Simulation summary

| Compound | Case | Method | Remark | one third of the trace of the optical dielectric tensor |
|---|---|---|---|---|
| ZrO2 with the monoclinic P21/c structure and dual cation substitution by Si (3.12%) and Sn (3.12%) | 0 GPa, Zr30SiSnO64 quasirandom supercell, single configuration | DFT-HSE06 | not checked against measurements | 4.45 |
| polar orthorhombic (Pca21) ZrO2 with Ga on 9.38% of the cation sites and V on 9.38% of the cation sites | stress-free, one quasi-random Zr26Ga3V3O64 cell | r2SCAN+rVV10 | not checked against measurements; the polar phase is strongly distorted | 5.24 |
| Sn-doped t-ZrO2 (P42/nmc, 6.25% Sn on cation sites) | epitaxial constraint: polar phase (111), biaxial strain -2%, orientation of lowest energy for this phase, 1 SQS, Zr30Sn2O64 | r2SCAN+rVV10 | not checked against measurements | 5.03 |
| Hf0.5Zr0.5O2:(Ba,W) in the polar Pca2₁ phase, on 3.12% and 3.12% of cation sites respectively | 0 GPa, Hf15Zr15BaWO64 quasirandom supercell, single configuration | DFT-PBEsol | not checked against measurements | 5.40 |
| tetragonal (P42/nmc) ZrO2 co-doped with 3.12 at.% Si and 3.12 at.% Ce (cation basis) | 0 GPa, Zr30SiCeO64 quasirandom supercell, single configuration | DFT (LDA) | not checked against measurements | 5.63 |
| ZrO2:(V,N) in the polar Pca2₁ phase, 6.25% cation-site V and 3.12% anion-site N | 0 GPa, Zr30V2O62N2 quasirandom supercell, single configuration | r2SCAN+rVV10 | not checked against measurements | 5.24 |
| ZrO2:(Al,H) in the polar Pca2₁ phase, 3.12% cation-site Al and 1.56% anion-site H | 0 GPa, Zr31AlO63H quasirandom supercell, single configuration | r2SCAN+rVV10 | not checked against measurements | 5.03 |
| monoclinic HfO2, space group P21/c, doped with terbium (18.8% of cation sites) and containing 4.69% compensating oxygen vacancies | 0 GPa, Hf26Tb6O61 quasirandom supercell, single configuration | DFT-r2SCAN | not checked against measurements | 4.39 |
| Ti-doped monoclinic Hf0.25Zr0.75O2 (P21/c) with 6.25% of cation sites substituted | 0 GPa, Zr23Hf7Ti2O64 quasirandom supercell, single configuration | DFT-HSE06 | not checked against measurements | 4.53 |
| HfO2 with the monoclinic P21/c structure and dual cation substitution by La (12.5%) and Mo (6.25%) | 0 GPa, Hf26La4Mo2O64 quasirandom supercell, single configuration | DFT-r2SCAN | not checked against measurements; the monoclinic phase is strongly distorted | 4.68 |